First-principles data

PBEsol gives the Mg_Zn defect in zincite (ZnO) (neutral) an on-site force constant of Mg along the softest direction of 12.2 eV/Å², a Mg self-force constant in the principal direction of intermediate stiffness of 13.2 eV/Å² and an on-site force constant of Mg along the stiffest direction of 13.2 eV/Å². transition-state theory on HSE06-D3(BJ)//r2SCAN+rVV10 predicts that HfCl4 adsorbed on a full inhibitor layer of benzotriazole (bound by benzotriazole + NH2* → C6H4N3* + NH3; 3.4 per nm²) on amorphous Si3N4 with 4.3 NH2 and 4.3 NH per nm² (1.16 nm² cell) (remark: not checked against measurements; one patch of a glass that a learned potential made; the slab has a lower form; with estimated vibrations) has an activation energy of non-dissociative desorption at 250 °C (Arrhenius) of 0.65 eV, a log10 of the molecular desorption rate constant in s⁻¹ at 150 °C of 8.7, a log10 of the molecular desorption rate constant in s⁻¹ at 250 °C of 10.2 and a log10 of the molecular desorption rate constant in s⁻¹ at 350 °C of 11.2. r2SCAN gives the P_O defect in m-HfO2 (on the O site with 3 Hf neighbours at a mean 2.08 Å, net spin 1 μB at charge 0 and 0 μB at charge -1) (remark: one charge is never the lowest (negative U); the host also self-traps holes; such values missed their lab check) a FWHM at 0 K of the luminescence from hole capture by a centre of charge -1 of 0.48 eV. scalar-relativistic MP2 gives an isolated system of one neutral sulfur atom and one neutral cadmium atom (lowest electronic state found, head-on collision, by centre-of-mass energy) (remark: not checked against measurements) an apsis of the collision at 1 eV of 1.824 angstrom, an apsis of the collision at 3 eV of 1.714 angstrom, an apsis of the collision at 10 eV of 1.524 angstrom, an apsis of the collision at 30 eV of 1.294 angstrom, an apsis of the collision at 100 eV of 1.022 angstrom and an apsis of the collision at 300 eV of 0.798 angstrom. r2SCAN+rVV10 predicts that the reaction O-Zr(NMe2)3* + H2O → O-Zr(NMe2)2(OH)* + HNMe2 (co-reactant's ligand exchange; following O-H* + Zr(NMe2)4 → O-Zr(NMe2)3* + HNMe2; the grafted Zr is bonded to one O and one OH of the surface) on OH-covered a-InGaZnO4 with 6.9 OH nm⁻² (1.16 nm² cell) (remark: not checked against measurements; one patch of a glass that a learned potential made) has an adsorption energy prior to reaction, negative for binding of -1.08 eV, a reaction energy ΔE, separated reactants → separated products of -1.04 eV, a reaction energy to the adsorbed product state, referenced to the separated reactants, before desorption of -1.40 eV and an energy required to desorb the gaseous product of 0.35 eV. r2SCAN+rVV10 predicts that a Si atom (in C3H9Si; bonded to 3 C, and to 3 Co of the surface) of reacted SiHMe3 (split into C3H9Si (on Co) and H (on Co)) on pristine cobalt (0001) substrate (coverage 1.19 per nm²) (remark: other products may be lower) has a shortest Si-C bond distance of 1.89 angstrom, a distance from Si to its farthest bonded C neighbor of 1.90 angstrom, a minimum Si–Co bond distance to the substrate of 2.51 angstrom, a longest Si–Co(surf) bond length of 2.73 angstrom and a height along the surface normal, measured from the adsorbate-free slab's topmost heavy atom of 2.3 angstrom. RPBE on r2SCAN+rVV10 geometries gives Ta adatom on free-standing 1L 1H-WSe2 with one top-face Se atom exchanged for O (remark: not checked against measurements; the highest hop lies on one face, not in the crossing; assumes that the spin changes freely; a lower state that displaces an atom of the sheet isn't counted) an out-of-plane migration barrier through the layer, starting at the deepest site of 2.26 eV. rev-vdW-DF2 predicts that cyclo[CCH2CH2CHCHCH2CH2CH] adsorbed on Ir(111) precovered with 5.0 O per nm² (1.61 nm² cell) has a q_Bader(ads) of -0.09 e, a ΔΦ (after minus before adsorption) of -0.91 eV and a top harmonic vibrational frequency of the adsorbed species of 3004 cm-1. ωB97M-V//PBE0-D3(BJ) gives the gas-phase reaction TaCl4(NHEt) → TaHCl4 + HN=CHMe (remark: not checked against measurements) a ΔrH(298 K) of 199.7 kJ mol⁻¹, a Gibbs free energy change of the reaction at 298 K and 1 bar of 149 kJ mol⁻¹, a Gibbs free energy change of the reaction at 500 K and 1 bar of 114 kJ mol⁻¹ and a Gibbs free energy change of the reaction at 700 K and 1 bar of 78 kJ mol⁻¹. rev-vdW-DF2//r2SCAN+rVV10 predicts that the reaction N2H4 → NHNH2* + H* (dissociative adsorption) on clean molybdenum (110) surface (1.12 nm² cell) (remark: not checked against measurements) has an adsorption energy prior to reaction, negative for binding of -1.74 eV and a reaction energy relative to the separated reactants of -2.99 eV. rev-vdW-DF2 predicts that Hf adsorbed on free-standing single-layer 2H-WSe2 (remark: the same atoms are lower as another defect; such values missed their lab check) has an ε(+/0) − Ev of 0.85 eV, an Ec − ε(+/0) of 0.75 eV, a Fermi-level position of the +1/0 charge-state transition, with the vacuum level as zero of -4.47 eV, an ε(0/-) − Ev of 1.74 eV, an Ec − ε(0/-) of -0.14 eV and a Fermi-level position of the 0/-1 charge-state transition, with the vacuum level as zero of -3.58 eV. r2SCAN+rVV10 gives one CH4 molecule in amorphous SiO2 with one OH group to six Si (modelled as Si36O75H6) (at one cell's bottleneck, in a ring of 12 Si and 12 O atoms, centred 2.35 Å from the nearest atom of the undisturbed glass, closest contact H to O 2.11 Å, at the transition state) (remark: the glass is a bond-switching model) a 7th highest guest harmonic frequency in the frozen-host approximation of 1340 cm-1, a 8th highest guest harmonic frequency in the frozen-host approximation of 1330 cm-1, a 9th highest guest harmonic frequency in the frozen-host approximation of 1310 cm-1, a 10th highest guest harmonic frequency in the frozen-host approximation of 350 cm-1, a 11th highest guest harmonic frequency in the frozen-host approximation of 310 cm-1 and a 12th highest guest harmonic frequency in the frozen-host approximation of 280 cm-1. RPBE//rev-vdW-DF2 gives C2H2 adsorbed on Al/Co-terminated CoAl(110) (remark: the same calculation in rev-vdW-DF2 missed its lab check on binding energies) a Gibbs adsorption energy within the harmonic approximation at 200 °C and 10 Pa of -1.05 eV, a Gibbs adsorption energy within the harmonic approximation at 300 °C and 10 Pa of -0.79 eV and a Gibbs adsorption energy within the harmonic approximation at 400 °C and 10 Pa of -0.54 eV. r2SCAN predicts that an In atom (with a share of the trapped electrons; neighbours O at 2.08, 2.19, 2.20 and 2.34 Å; nearest metal In at 2.81 Å; 2.25 Å from the defect) at an O vacancy (charge 0; the missing O was bonded to 4 In; nearest metals In at 2.2 Å, In at 2.2 Å, In at 2.4 Å, In at 2.4 Å and In at 3.1 Å) in amorphous oxide with a metal composition of In:Ga:Zn = 4:2:3 (remark: such values missed their lab check, which had only other elements; a learned potential made the glass) has an indium-115 quadrupolar coupling C_Q of -299 MHz and an asymmetry parameter of the nuclear quadrupole interaction of 0.87. PBE0-D3(BJ)/SMD//B3LYP-D4 predicts that HF attack on a Si(OSiH3)(OH)2-OSiH3 cluster representing SiO2 with Si–O bond rupture in aqueous medium (2 further explicit waters, etchant at 1 mol/L, associative path) (remark: this method missed its lab check; the change with temperature is unreliable) has a log10 of the Eyring rate constant per bond (s⁻¹) at 80 °C and 1 M etchant of 1.2. r2SCAN predicts that the polar Pca2₁ phase of Hf0.5Zr0.5O2 with 6.25 cat.% Gd and compensating vacancies on 1.56% of O sites ((111) film at 0% biaxial strain, one quasi-random Hf15Zr15Gd2O63 cell) (remark: not checked against measurements) has a lattice parameter a of 5.278 angstrom, a cell length b of 5.074 angstrom and a lattice constant c of 5.116 angstrom. r2SCAN gives an O atom (neighbours Ga at 1.89 Å (which has 4 O), Ga at 1.89 Å (4 O), In at 2.27 Å (5 O), In at 2.47 Å (6 O)) in amorphous oxide of In and Ga in the atomic ratio 2:1 (defect-free, quenched sample 1) (remark: not checked against measurements; a learned potential made the glass) an O 1s BE shift (initial state only) vs. mean O BE of the defect-free film of 1.00 eV. r2SCAN ΔSCF on r2SCAN+rVV10 geometries predicts that an Al atom (in C2H6Al; bonded to 2 C, and to 2 O of the surface) of the adsorbed product of the step O-H* + AlMe3 → O-AlMe2* + CH4 on am-Ta2O5 with a surface OH concentration of 4.7 per nm² (coverage 0.79 per nm²) (remark: not checked against measurements; one small patch, and a learned potential made the glass; the surface is metastable, as it has a lower form; the product may have lower forms) has an Al 2p3/2 binding energy shift relative to Al bonded to 3 C in gas-phase trimethylaluminum of -2.16 eV, an initial-state part of the Al 2p3/2 shift (relative to Al bonded to 3 C in gaseous AlMe3) of -0.90 eV and a final-state (screening) part of the Al 2p3/2 shift (relative to Al bonded to 3 C in gaseous AlMe3) of -1.26 eV. ωB97M-V/SMD//B3LYP-D4 with no outer waters predicts that the aqueous equilibrium [Mg(H2O)6]²⁺ + HO2⁻ ⇌ [Mg(HO2)(H2O)5]⁺ + H2O (ligand, in any protonation state: peroxide) (remark: this method missed its lab check; the method's mean absolute error on like measurements is 8.1 log units) has a log₁₀ K_bind (25 °C) of 7.2 and a ΔrG° at 25 °C of -41.0 kJ mol⁻¹. ωB97M-V//ωB97X-D3(BJ) predicts that dissociative electron attachment to gas-phase GaClBr2 yielding Cl⁻ and GaBr2 (remark: not checked against measurements) has a 0 K thermochemical threshold energy of 0.45 eV. HSE06 on r2SCAN geometries predicts that a Zn atom (bonded to 4 O; 2.55 Å from the defect) at an O vacancy holding two H (charge +2; as one H on metal and a hydroxyl; the missing O was bonded to 2 Ga and 1 Zn; nearest metals Ga at 1.4 Å, Zn at 1.9 Å, Ga at 2.3 Å, Zn at 3.6 Å and Zn at 3.6 Å) in amorphous oxide of Ga and Zn in the atomic ratio 1:5 (remark: such values missed their lab check; a learned potential made the glass; includes a lasting rearrangement of the glass) has an electric quadrupole interaction constant C_Q(⁶⁷Zn) of 23.2 MHz. optB88-vdW//r2SCAN+rVV10 gives the reaction O-H* + Si2H6 → O-SiH3* + SiH4 on amorphous SiO2 with 4.1 OH per nm² (1.45 nm² cell) (remark: not checked against measurements; one patch of a glass that a learned potential made; the slab has a lower form) an overall reaction energy, separated reactants to separated products of -1.20 eV. r2SCAN gives the Mo_Al defect in Al (space group Fm-3m) (108-site supercell) a μ(Mo) of 0.00 μ_B. a collision-limit estimate on PBE0-D3(BJ) gives the gas-phase reaction WCl → W + Cl (remark: not checked against measurements; a ground state's spin is unsure) a log10 of the upper limit to the high-pressure-limit rate constant (s⁻¹) at 200 °C of -30.1, a log10 of the upper limit to the high-pressure-limit rate constant (s⁻¹) at 300 °C of -22.3 and a log10 of the upper limit to the high-pressure-limit rate constant (s⁻¹) at 400 °C of -16.9.